Computed values

compound & system & functional & shortest distance from the molecule's C to the surface's Pt [angstrom] & shortest distance from the molecule's O to the surface's Pt [angstrom] & maximum adsorption-induced C–O bond stretching in the molecule [%] & net QTAIM (Bader) charge of the adsorbed species [e] \\
\hline
clean Pt(111) surface & bis(acetylacetonato)dioxomolybdenum adsorbed, cell footprint 1.67 nm² & r2SCAN+rVV10 & 2.10 & 2.09 & 10 & -0.30 \\